Simulation summary

band alignment (HSE06, as a correction to r2SCAN) predicts that the (10-2) surface of Pr3Re2O9 (P-1) (remark: 4f levels left out) has a barrier height for electron injection from GaN (HSE06) of -0.94 eV, a HSE06 VBO for holes coming from GaN of -1.04 eV and a HSE06 limiting barrier height from GaN at the most stable surface of -1.04 eV. r²SCAN gives Pt2NiSn (I4/mmm) a B<sub>0</sub> of 205 GPa. vdW-DF-cx gives MoZrO<sub>4</sub> (#12) a magnetic moment per atom of 0.00 μB/atom. a fit to the RPA's screening (on r2SCAN's bands) gives TiZr<sub>2</sub>O<sub>6</sub> (#136) a screening wavenumber of 1.41 Å⁻¹. r²SCAN predicts that Ga<sub>3</sub>Cu<sub>2</sub>Ba (#63) has a B<sub>0</sub> of 75 GPa. HSE06 predicts that SnAl<sub>8</sub>Mg<sub>7</sub>O<sub>8</sub>N<sub>8</sub> (#1) has a magnetic moment per atom of 0.00 μB/atom. r2SCAN+rVV10 gives MgTb<sub>2</sub> (#139) a mean atomic volume of 28.8 Å^3/atom. r²SCAN gives ZnNaP (#194) a mean atomic volume of 19.9 Å^3/atom. r2SCAN+rVV10 predicts that Sr2F5 (Ibam) has a shear modulus of elasticity of 41 GPa and an E of 104 GPa. HSE06 gives CuIn3Sb2Te2 (Cmm2) a theoretical minimum direct energy gap of 0.58 eV and a theoretical electronic band gap E<sub>g</sub> with SOC included of 0.42 eV. r²SCAN gives trigonal cesium antimony bromide (face: (0 0 1)) a surface area fraction of the dominant form on the equilibrium crystal shape of 46 %, a Wulff shape flatness of 1.4, an elongation of the equilibrium crystal habit of 1, a ΔE<sub>f</sub> (5 nm particle) of -1.322 eV atom⁻¹ and an area fraction of {001} facets in the Wulff shape of 36.8 %. r2SCAN+rVV10 predicts that MnLaSb<sub>2</sub> (#129) (elements: Mn and Sb) (remark: another defect is cheaper) has a formation energy E<sub>f</sub> of the most favorable Mn–Sb swap defect of 3.20 eV. r²SCAN predicts that Sr(N3)Cl (P21/m) has a shear modulus of elasticity of 25 GPa and an E of 63 GPa. the Bethe-Salpeter equation (on r2SCAN's bands) predicts that SnNb2O6 (C2/c) (gap: HSE06) has an E<sub>b</sub>^BSE (lowest singlet exciton) of 0.270 eV, an energy offset ΔE of the lowest optically bright exciton from the lowest singlet state of 91 meV, a splitting between the lowest singlet and the first non-dark singlet of 91 meV, a total oscillator strength f<sub>tot</sub> of the first bright exciton of 1.26 per nm³, a polarization-maximized oscillator strength of the lowest bright excitonic transition of 3.8 per nm³ and a singlet–triplet exchange splitting of the lowest exciton of 12.1 meV. r²SCAN gives the (100) facet of Au<sub>2</sub>PdHf (#59) a surface energy per unit area of 1.48 J m-2. DD-r2SCANH with spin-orbit coupling predicts that ScLi<sub>3</sub>I<sub>6</sub> (#5) has a theoretical electronic band gap of 3.84 eV. PBEsol predicts that Ta<sub>2</sub>CuTe<sub>4</sub> (#11) has a B<sub>0</sub> of 71 GPa. r²SCAN gives Fe<sub>4</sub>NbTi (#164) a shear modulus of elasticity of 90 GPa and an E of 227 GPa. HSE06 predicts that AgZn<sub>2</sub>O<sub>4</sub>B (#14) has a theoretical minimum direct energy gap of 2.69 eV and a theoretical electronic band gap E<sub>g</sub> with SOC included of 2.64 eV. r2SCAN+rVV10 predicts that the (101) surface of BiGe3Te6 (P-1) (remark: perhaps lowered by a distortion) has a surface energy per unit area of 0.31 J m-2. r²SCAN predicts that the (201) facet of Pt<sub>5</sub>Mg<sub>2</sub>Ge (#55) (remark: on (201), O next to Mg and Pt, H to Pt) has a dissociative chemisorption energy of H<sub>2</sub>O with fragments on neighbouring sites at the r²SCAN level of -0.81 eV. r²SCAN predicts that the (001) facet of Sn<sub>2</sub>OF<sub>5</sub> (#12) has a surface energy per unit area of 0.29 J m-2. r²SCAN gives Al<sub>2</sub>Ga<sub>4</sub>O<sub>9</sub> (#12) a ρ<sub>calc</sub> of 5.24 g/cm³, a formation energy with respect to competing phases of 5 meV/atom and a cohesive energy (E<sub>coh</sub>) of 5.40 eV atom⁻¹. r²SCAN predicts that the (11-22) facet of thallium tungstate (#164) (remark: perhaps lowered by a distortion) has a surface energy per unit area of 0.18 J m-2.